atomic Cl adsorbed on Si-terminated CoSi2(111) precovered with 2.0 Co(Cp) per nm², 1.49 nm² cell
functional: r2SCAN+rVV10//rev-vdW-DF2
remark: the same calculation in rev-vdW-DF2 missed its lab check on clean surfaces; the clean surface's cell may differ in width
ΔE$_{ads}$ relative to the clean surface (positive = weaker adsorption): -0.32 eV

amorphous InGaZnO$_{4}$ (a-InGaZnO$_{4}$), O atom (bonded to 1 In and 2 Ga at 1.86 to 2.33 Å), defect-free, quenched sample 8
functional: r²SCAN
remark: such values missed their lab check; a learned potential made the glass
NQCC C_Q for ¹⁷O: 6.22 MHz
EFG asymmetry parameter η: 0.45